Calculated properties

- a-In20.5Al9.5W4.6Zn3.4O62: r2SCAN+rVV10 (remark: a learned potential made the glass; this method failed its lab check; its conductivities tend to be low) thermal conductivity (Allen-Feldman, 100 K) 0.384 W/m·K, thermal conductivity (Allen-Feldman, 150 K) 0.506 W/m·K, thermal conductivity (Allen-Feldman, 200 K) 0.593 W/m·K, thermal conductivity (Allen-Feldman, 250 K) 0.656 W/m·K, thermal conductivity (Allen-Feldman, 400 K) 0.757 W/m·K, thermal conductivity (Allen-Feldman, 500 K) 0.789 W/m·K
- a-Al23.5Si11.9Ti1.9O62.8: r2SCAN+rVV10 (remark: a learned potential made the glass; this method failed its lab check; its conductivities tend to be low) thermal conductivity (Allen-Feldman, 100 K) 0.480 W/m·K, thermal conductivity (Allen-Feldman, 150 K) 0.722 W/m·K, thermal conductivity (Allen-Feldman, 200 K) 0.901 W/m·K, thermal conductivity (Allen-Feldman, 250 K) 1.03 W/m·K, thermal conductivity (Allen-Feldman, 400 K) 1.26 W/m·K, thermal conductivity (Allen-Feldman, 500 K) 1.34 W/m·K
- a-In20.8Ge8.6Zn5.1Al4.7O60.7: r2SCAN+rVV10 (remark: a learned potential made the glass; this method failed its lab check; its conductivities tend to be low) thermal conductivity (Allen-Feldman, 600 K) 0.790 W/m·K
- a-Al19Hf17.5O63.5: r2SCAN+rVV10 (remark: a learned potential made the glass; this method failed its lab check; its conductivities tend to be low) thermal conductivity (Allen-Feldman, 100 K) 0.371 W/m·K, thermal conductivity (Allen-Feldman, 150 K) 0.552 W/m·K, thermal conductivity (Allen-Feldman, 200 K) 0.699 W/m·K, thermal conductivity (Allen-Feldman, 250 K) 0.810 W/m·K, thermal conductivity (Allen-Feldman, 400 K) 1.00 W/m·K, thermal conductivity (Allen-Feldman, 500 K) 1.06 W/m·K